Calculated properties

crystal	symmetry	functional	remark	enthalpy of mixing ΔH<sub>mix</sub> from the Fm-3m end members Fr<sub>2</sub>RbBiF<sub>6</sub> and Fr<sub>2</sub>RbBiH<sub>6</sub> [meV atom⁻¹]
Fr2RbBiH2F4	I4/mmm	HSE	doubtful: the cell and its end members may not have kept one structure	31.16
tetragonal Fr<sub>2</sub>RbBiH<sub>5</sub>F	I4mm	r²SCAN	doubtful: the cell and its end members may not have kept one structure	-14.32